First-principles data

| Crystal | Symmetry | Theory | n_BSE(589 nm) |
|---|---|---|---|
| ordered SrBr1.75Cl0.25 | No. 215 | HSE06+BSE | 1.989 |